DFT-PBEsol predicts that Al2 S1 Se2 (Cc) (constrained to the Ga₂SSe₂ lattice) has an elastic Debye temperature θ_D of 291.9 K. MACE-MPA-0 (machine-learned potential) predicts that UPtSb (uranium platinum antimonide) (P6₃/mmc) has a minimum optical phonon frequency ω_min at the Γ point (imaginary modes negative) of -51.93 cm⁻¹.